We ran harmonic transition-state theory on r2SCAN+rVV10//rev-vdW-DF2 on SiH$_4$(a) → SiH$_3$(a) + H(a) on Si-terminated NbSi$_2$(10$\bar{1}$2) predosed to a coverage of 5.2 I atoms/nm² (supercell area of 1.53 nm²) (remark: the same calculation in rev-vdW-DF2 missed its lab check on clean surfaces' barriers; the layer rearranges into a higher form than its reference, and a lower one may exist; an adsorbed state may be short-lived; the surface itself rearranges) and found that its log10 of the backward rate constant in s⁻¹ (300 °C, per site at unit coverages) is 6.3.

When the complexation reaction [Bi(C$_2$O$_4$)(H$_2$O)$_6$]⁺ + C$_2$O$_4$²⁻ → [Bi(C$_2$O$_4$)$_2$(H$_2$O)$_4$]⁻ + 2 H$_2$O in water (ligand, in any protonation state: oxalate) is calculated with PBE0-D3(BJ)/SMD//B3LYP-D4 with 12 explicit outer waters (remark: the same calculation in ωB97M-V/SMD missed its lab check; the method's mean absolute error on like measurements is 3.3 log units), the log10 of the binding constant at 25 °C is 5.2.

We ran HSE06 on an O atom (bonded to 1 H at 0.97 Å, 2 Zn at 1.97 to 2.00 Å and 1 In at 2.44 Å; bonded to the added H; 1.1 Å into the amorphous InGaZnO4 from the interface) at an O vacancy with added H (charge +3; 0.3 Å into the amorphous InGaZnO4 from the interface) in a stack of a-SiO$_2$/a-InGaZnO$_4$ stack (model 2) (remark: one small model of the interface; includes a wider rearrangement of the stack; atoms move off their sites; the passivant doesn't stay bonded at the defect) and found that its intrinsic-atomic-orbital (IAO) charge of O (ground state) is -1.00 e.

When Ti$_{Al}$ in InAl$_3$As$_4$ (P$\bar{4}$3m, no. 215) (ordered phase of the alloy) is calculated with r²SCAN, the distance from the Ti atom to its nearest neighbour, As (charge +1) is 2.49 Å, the displacement of the Ti atom from the lattice site (charge +1) is 0.01 Å, the distance from the Ti atom to its nearest neighbour, As (charge 0) is 2.54 Å, the displacement of the Ti atom from the lattice site (charge 0) is 0.01 Å, the distance from the Ti atom to its nearest neighbour, As (charge -1) is 2.57 Å and the displacement of the Ti atom from the lattice site (charge -1) is 0.00 Å.

We ran harmonic transition-state theory on RPBE//rev-vdW-DF2 on the reaction NH3* → NH2* + H* on Al/Ni-terminated NiAl(110) precovered with 6.4 NH per nm² (0.94 nm² cell) (remark: the surface itself rearranges) and found that its log10 of the forward rate constant in s⁻¹ (200 °C) is 2.9, its log10 of the forward rate constant in s⁻¹ (300 °C) is 4.6 and its log10 of the forward rate constant in s⁻¹ (400 °C) is 5.8.

When Si on C's site next to a vacancy of C in 4H-SiC (P63mc) (4H polytype, charge -1, C1 symmetry, local vibrational mode: the highest of 2, mainly a stretch of Si-Si, in a phonon gap) is calculated with PBEsol at r2SCAN's lattice (remark: its lab check passed, but had no case like this), the harmonic wavenumber is 639 cm-1.

We ran RPBE on CuPd (Pm-3m) (in tension along [111], other stresses relaxed) (remark: past the first instability in r2SCAN) and found that its true tensile stress (at 25% tensile strain) is 13.9 GPa.

We ran rev-vdW-DF2//r2SCAN+rVV10 on the reaction Sc(CH3COO)* + 2 F* → Sc vacancy + ScF2(CH3COO)(g) at a top Sc atom (originally bonded to 5 F) on five-coordinate site of ScF$_3$(100) (1.62 nm² supercell) (remark: not checked against measurements; includes a rearrangement of the surface; the vacancy's form may be peculiar to r2SCAN+rVV10) and found that its desorption energy of the etch product is 5.33 eV.

We ran PBEsol at r2SCAN's lattice on the (N$_{O}$–Zr$_{La}$) defect complex in A-La$_2$O$_3$ (C1-symmetric defect at the 4-fold O site, q = +3) and found that its bond length N-O (at the defect) is 1.356 Å.

When the reaction Al(CH3)2Cl* → Al(CH3)Cl* + CH3* on Al/Sc-terminated Al3Sc(111) precovered with 2.5 Me-amd per nm² (2.03 nm² cell, Me-amd: N,N'-dimethylacetamidinate) is calculated with RPBE//rev-vdW-DF2 (remark: the layer rearranges into a higher form than its reference, and a lower one may exist; it binds differently on the clean surface; the clean surface's cell may differ in width), the energy of the transition state less that on the clean surface, both relative to the gas is 1.77 eV.

We ran harmonic transition-state theory on RPBE//rev-vdW-DF2 on the reaction Ru(C2H5)Cp(CO)2* → RuCp(CO)2* + C2H5* on Ru(10-15) precovered with 11.8 H per nm² (1.69 nm² cell) (remark: may be too fast, as any rise to the separated fragments isn't counted) and found that its log10 of the reaction probability per collision from the gas (300 °C, if the layer doesn't block it) is -17.0.

When TiAl (P4/mmm, no. 123) (L1₀, (111)[11$\bar{2}$] shear, other stresses relaxed) is calculated with RPBE (remark: past the first instability in r2SCAN), the true shear stress (at 14% shear strain) is 4.55 GPa, the true shear stress (at 17.5% shear strain) is 5.11 GPa, the true shear stress (at 21% shear strain) is 5.35 GPa, the true shear stress (at 22.8% shear strain) is 5.29 GPa and the true shear stress (at 24.5% shear strain) is 5.11 GPa.

We ran r2SCAN+rVV10 on the reaction Cr* + 3 F* + 2 Hacac(g) → Cr vacancy + CrF(acac)2(g) + 2 HF(g) at a top Cr atom (originally bonded to 5 F) on five-coordinate site of CrF$_3$(01$\bar{1}$2) (1.27 nm² supercell) (remark: this method missed its lab check on which materials etch; includes a rearrangement of the surface) and found that its overall reaction energy per atom removed is 4.59 eV.

When the aqueous cleavage of the Si-Ge bond of Si(OH)3-Ge(SiH3)3 (a cluster model of SiGe) by F⁻ (3 further explicit waters, etchant at 1 mol/L, associative path) is calculated with LC-ωPBE-D3(BJ)/SMD//B3LYP-D4 (remark: this method missed its lab check; the change with temperature is unreliable; ωB97M-V's barriers for Ge and SiGe are far above those from measured etch rates), the log10 of the Eyring rate per bond in s⁻¹ (80 °C, 1 mol/L of etchant) is 4.3.

When the reaction Si-H + H2S → Si-SH + H2 of one molecule with one Si-H bond in a-SiC:H (42 at.% H, Si$_{40}$C$_{44}$H$_{60}$) (at one 1.49 Å bond picked for a low product, with the attacked Si bonded to 1 H and 3 C, and the leaving H to 1 Si, with the molecule beside it, before it reacts) is calculated with r2SCAN+rVV10 (remark: the glass is a bond-switching model), the distance from the attacked Si to the leaving H is 1.47 Å, the distance from the attacked Si to the molecule's S is 3.49 Å, the distance from the molecule's S to the transferred H is 1.35 Å and the distance from the leaving H to the transferred H is 2.36 Å.

When the reaction SiHC(CH3)(NCH3)2* → SiC(CH3)(NCH3)2* + H* on Ni/Si-terminated NiSi(010) (axes b < a < c) is calculated with rev-vdW-DF2 (remark: this method missed its lab check; the surface itself rearranges), the activation barrier from the adsorbed reactant is 0.48 eV.

When an O atom (in C4H10AlO3; bonded to H, O and Al; donating an H bond to O) of the adsorbed product of the step O-AlEt2* + O3 → O-AlEt(CH2CH2-OOOH)* (earlier: AlEt3 monomer binds at O-H and loses Et as C2H6) on hydroxylated (0001) surface of α-Al$_2$O$_3$ with a bridging OH density of 15.3 nm⁻² (surface coverage 0.73 nm⁻²) is calculated with HSE06 ΔSCF on r2SCAN+rVV10 geometries (remark: its lab check passed, but had no case like this; the product may have lower forms; less sure, as electrons probably drifted into a level that the hole pulls down), the core-level O 1s binding energy (from the vacuum level of the adsorbate-free surface, calibrated to one measured line) is 537.88 eV and the core-level O 1s binding-energy shift (relative to the substrate's own line) is 3.72 eV.

We ran DD-PBE0 on HSE06 geometries on the (Ba$_{Hf}$–Li$_{i}$) defect complex in monoclinic HfO$_2$ (charge 0, spin 1/2, about C1 symmetry, nucleus: Li with 4 O at 1.82 to 1.96 Å and 3 Hf at 2.63 to 2.72 Å, part of the defect, 2.88 Å from the atom with the most spin) (remark: this charge is never the stable one) and found that its isotropic ⁷Li hyperfine coupling a is -1.48 MHz, its axial ⁷Li hyperfine coupling b (A∥ = a + 2b) is 1.59 MHz, its quadrupole coupling eQVzz/h of ⁷Li is -0.26 MHz and its net spin on the atom (in its Voronoi cell) is -0.003 electrons.

When hydrogen interstitial defect in amorphous In-Ga-Zn oxide of metal composition In:Ga:Zn = 1:2:1 (averaged across samples, E$_F$ at the CBM, relative to half the H$_2$ energy) is calculated with HSE06 (relaxed in HSE06) (remark: a learned potential made the glass; the activation energy is too high, to judge by measurements), the lowest formation energy plus long-range migration barrier (charge +1) is 0.45 eV.

We ran r²SCAN on an excess bromine atom in a-TiSi (mean across supercells, equilibrium occupancy θ = 0.5 at the most stable site, ideal Br$_2$ gas) (remark: not checked against measurements; a site's energy may be too low, if the glass itself settled; a most stable site has a host atom moved to another place, and a lower one may have been missed; a learned potential made the glass) and found that its log10 of the gas pressure in bar (25 °C) is 23.2, its log10 of the gas pressure in bar (100 °C) is 20.5 and its log10 of the gas pressure in bar (400 °C) is 15.5.

We ran r²SCAN on Be substituting for Ti in amorphous Ru$_{50}$Ti$_{50}$ (averaged over sites) (remark: not checked against measurements; a learned potential made the glass; only 1 site gave a value) and found that its substitution energy (against bulk Be and bulk Ti) is 0.77 eV.

When a Mo atom (in C5MoO5; bonded to 5 C, and to 3 Co of the surface) of the adsorbed product of the step Mo(CO)6 → Mo(CO)5* + CO* on bare Co(0001) surface (surface coverage 1.19 nm⁻²) is calculated with r2SCAN ΔSCF on r2SCAN+rVV10 geometries (remark: not checked against measurements; the product may have lower forms; less sure for a transition metal in a compound), the core-level Mo 3d5/2 binding-energy shift (relative to Mo bonded to 6 C in gaseous hexacarbonylmolybdenum, after adding the adsorbate-free surface's work function) is -2.17 eV, the initial-state part of the Mo 3d5/2 shift (relative to Mo bonded to 6 C in gaseous hexacarbonylmolybdenum, after adding the adsorbate-free surface's work function) is 0.33 eV and the final-state (screening) part of the Mo 3d5/2 shift (relative to Mo bonded to 6 C in gaseous hexacarbonylmolybdenum, after adding the adsorbate-free surface's work function) is -2.50 eV.

We ran optB86b-vdW on r2SCAN geometries on Pd migration by the vacancy mechanism in CoSi2 (Fm-3m) (starting from Pd on Si's site and a vacancy of Si, whose lowest pair has Pd moved to Co's site) (remark: the same calculation in r2SCAN missed its lab check; a structure wasn't relaxed in its final electronic state; an upper bound) and found that its activation energy of diffusion at a fixed vacancy concentration is 0.88 eV.

We ran HISS on C on Si's site with added H near the interface of SiO2 on Si0.75Ge0.25(001) strained to Si (at a depth of 3.5 Å in the Si$_{0.75}$Ge$_{0.25}$ from interface 1) (remark: one site in one model; not checked against measurements) and found that its binding energy (positive if bound) relative to a free H atom (charge 0 before and after) is 2.10 eV, its binding energy (positive if bound) relative to a free H atom (Fermi level at the VBM of Si0.75Ge0.25) is 2.13 eV, its binding energy (positive if bound) relative to a free H atom (Fermi level at mid-gap of Si0.75Ge0.25) is 2.10 eV and its binding energy (positive if bound) relative to a free H atom (Fermi level at the CBM of Si0.75Ge0.25) is 2.36 eV.